DFT results

When the Σ7 (321) twin boundary in B20 CoSi is calculated with r2SCAN meta-GGA, the nearest-neighbour Co–Co spacing (minimum) is 2.50 Å, the d_min(Co-Si) is 2.16 Å and the nearest-neighbour Si–Si spacing (minimum) is 2.39 Å.
When the Σ67 (337)[1-10] symmetric tilt grain boundary in fluorite CoSi2 is calculated with r2SCAN meta-GGA (remark: a lower structure may exist; may depend on the cell's size), the nearest-neighbour Co–Co spacing (minimum) is 2.45 Å, the d_min(Co-Si) is 2.18 Å and the nearest-neighbour Si–Si spacing (minimum) is 2.25 Å.
When Co in P63/mmc (under a constant hydrostatic tension of 2 GPa, in tension along [2-1-10], other stresses relaxed, stress and strain counted from the hydrostatic state) is calculated with DFT (PBEsol), the smallest cobalt–cobalt separation at maximum stress between atoms that were neighbours at zero strain is 2.43 Å and the length of the longest original Co–Co bond at the stress maximum is 2.67 Å.